Computed values

Formula	Case	Method	Remark	Change in the vacuum energy level from the adsorbate-free to the adsorbate-covered surface [eV]
hydroxylated α-cristobalite SiO2(101) (single silanols, 4.9 OH/nm²)	adsorbed product of the step O-Mg(C5H5)* + H2O → O-Mg(OH)* + CpH (earlier: MgCp2 binds at O-H and loses Cp as CpH), 0.61 nm⁻² coverage	r2SCAN on r2SCAN+rVV10 geometries	the product may have lower forms	-0.11
bare monoclinic HfO2(-111)	intact adsorbed acetic acid, coverage 0.76 per nm²	r2SCAN on r2SCAN+rVV10 geometries	at best metastable, as a reacted form is lower	-0.33
bare α-Al2O3 (0001) substrate	reacted SnCl4 (split into Cl3Sn (on Al and O) and Cl (on Al)), 0.73 nm⁻² coverage	r2SCAN on r2SCAN+rVV10 geometries	other products may be lower	0.35
(0001)-oriented β-Si3N4 with surface concentrations of 6.0 × 10¹⁴ NH2/cm² and 6.0 × 10¹⁴ NH/cm²	intact adsorbed BCl3, 0.67 nm⁻² coverage	r2SCAN on r2SCAN+rVV10 geometries	-	1.29
chlorine-passivated Si(100)-2×1 surface with a single Cl on every dimer atom	intact adsorbed HfF4, 0.85 nm⁻² coverage	r2SCAN on r2SCAN+rVV10 geometries	at best metastable, as a reacted form is lower	0.51